* Ag₂ZnFeF₇ in Imma, orthorhombic: r²SCAN+U m*_h,∥c 23 m_0, a-axis hole effective mass 26 m_0, hole effective mass along the b axis 26 m_0
* RbCO₂N₅ in Cc, monoclinic: DFT-r2SCAN m*_h,∥c 22 m_0
* C6H16Cl2N2O3 in P21: r²SCAN+rVV10 a-axis hole effective mass 4.5 m_0, hole effective mass along the b axis 11 m_0, effective mass of holes along c* 18 m_0
* C12H10ClF3O3 in P-1: r²SCAN+rVV10 hole effective mass at 2° from the a axis 11 m_0
* AcNiIrO6 in P312: r²SCAN+U in-plane (ab) hole effective mass 11 m_0, m*_h,∥c 3.3 m_0
* Tl₂SnCl₅F in I4mm, tetragonal: r²SCAN+rVV10 in-plane (ab) hole effective mass 1.2 m_0, m*_h,∥c 0.54 m_0
* ordered Cs₀.₅K₁.₅CdPb in Pm, monoclinic: DFT-r2SCAN m*_h (15° off [101̄]) 0.62 m_0, hole effective mass along the b axis 1.9 m_0, m*_h (18° off [101]) 4.8 m_0
* C6H12MnN8O4 in P-1: r²SCAN+rVV10 m*_h (12° off [110]) 5.7 m_0, m*_h (14° off [11̄0]) 7.5 m_0